Computed values

compound  case  functional  remark  initial-state In 1s binding energy relative to the average for indium in the defect-free film [eV]  initial-state In 1s core-level binding energy shift relative to the same atom in the defect-free structure [eV]
non-crystalline InGaZnO4 formed by cooling at 3 kelvin per picosecond  In atom (bonded to 6 O; 3.63 Å from the defect) at an O vacancy holding one H (charge -1; as H on metal; the missing O was bonded to 1 In, 1 Ga and 2 Zn; nearest metals Ga at 1.7 Å, Zn at 1.9 Å, In at 2.4 Å, Zn at 2.5 Å and Ga at 3.5 Å)  r2SCAN meta-GGA  not checked against measurements; a learned potential made the glass; it may ionize in a larger cell; metals trap two of the electrons, and in HSE06 such forms are almost never as stable as charge +1; without the cell's charged background, about 0.2 eV higher per unit of positive charge; with the core hole its sign may differ  -0.44  -0.06
amorphous indium zinc oxide with an atomic In:Zn ratio of 2:1  In atom (bonded to 4 O; to 5 O without the defect; 2.64 Å from the defect) at an O vacancy holding one H (charge +1; as H on metal; the missing O was bonded to 3 In and 1 Zn; nearest metals Zn at 1.8 Å, In at 2.1 Å, In at 2.3 Å, In at 2.6 Å and In at 3.4 Å)  r2SCAN meta-GGA  not checked against measurements; a learned potential made the glass; without the cell's charged background, about 0.2 eV higher per unit of positive charge; with the core hole its sign may differ  0.38  0.50
amorphous In-Zn oxide (In:Zn = 1:2)  In atom (bonded to 6 O; 3.83 Å from the defect) at an O vacancy holding one H (charge -1; as H on metal; the missing O was bonded to 1 In and 2 Zn; nearest metals Zn at 1.8 Å, Zn at 2.0 Å, In at 2.2 Å, In at 3.2 Å and Zn at 3.3 Å)  r2SCAN meta-GGA  not checked against measurements; a learned potential made the glass; it may ionize in a larger cell; metals trap two of the electrons, and in HSE06 such forms are almost never as stable as charge +1; without the cell's charged background, about 0.2 eV higher per unit of positive charge; with the core hole its sign may differ  -0.33  -0.17
amorphous In-Ga-Zn oxide (In:Ga:Zn = 1:1:2)  In atom (bonded to 5 O and 1 H; to 5 O without the defect; 1.94 Å from the defect) at interstitial H (charge -1; as H on metal; nearest metals In at 1.8 Å, In at 2.0 Å, In at 2.9 Å, Zn at 3.0 Å and Zn at 3.0 Å)  r2SCAN meta-GGA  not checked against measurements; a learned potential made the glass; usually not the lowest form at this charge; includes a lasting rearrangement of the glass; without the cell's charged background, about 0.2 eV higher per unit of positive charge; with the core hole its sign may differ  -0.13  -0.20
amorphous InGaZnO_x (In/Ga/Zn molar ratio 2/1/1)  In atom (bonded to 4 O and 1 H; to 5 O without the defect; 1.92 Å from the defect) at an O vacancy holding one H (charge -1; as H on metal; the missing O was bonded to 3 In and 1 Zn; nearest metals Zn at 1.8 Å, In at 2.2 Å, In at 2.7 Å, In at 2.8 Å and In at 3.4 Å)  r2SCAN meta-GGA  not checked against measurements; a learned potential made the glass; it may ionize in a larger cell; metals trap two of the electrons, and in HSE06 such forms are almost never as stable as charge +1; without the cell's charged background, about 0.2 eV higher per unit of positive charge; with the core hole its sign may differ  0.20  0.32
amorphous In-Ga-Zn oxide (In:Ga:Zn = 10:1:1)  In atom (bonded to 5 O; 3.67 Å from the defect) at an O vacancy holding two H (charge +2; as one H on metal and a hydroxyl; the missing O was bonded to 2 In, 1 Ga and 1 Zn; nearest metals In at 2.1 Å, Zn at 2.2 Å, In at 2.2 Å, Ga at 2.4 Å and Ga at 3.7 Å)  r2SCAN meta-GGA  not checked against measurements; a learned potential made the glass; without the cell's charged background, about 0.2 eV higher per unit of positive charge; with the core hole its sign may differ  0.25  0.04
amorphous InGaZnO_x (In/Ga/Zn molar ratio 3/1/2)  In atom (bonded to 6 O; 2.68 Å from the defect) at interstitial H (charge +1; as a hydroxyl; nearest metals Zn at 2.3 Å, Zn at 2.5 Å, Zn at 2.5 Å, In at 2.6 Å and In at 2.7 Å)  r2SCAN meta-GGA  not checked against measurements; a learned potential made the glass; without the cell's charged background, about 0.2 eV higher per unit of positive charge; with the core hole its sign may differ  -0.19  0.07
amorphous InGaZnO_x (In/Ga/Zn molar ratio 3/1/1)  In atom (bonded to 5 O; 3.74 Å from the defect) at interstitial H (charge -1; as H on metal; nearest metals Zn at 1.6 Å, Zn at 1.7 Å, In at 2.6 Å, In at 2.7 Å and In at 3.5 Å)  r2SCAN meta-GGA  not checked against measurements; a learned potential made the glass; usually not the lowest form at this charge; includes a lasting rearrangement of the glass; without the cell's charged background, about 0.2 eV higher per unit of positive charge; with the core hole its sign may differ  -0.01  0.02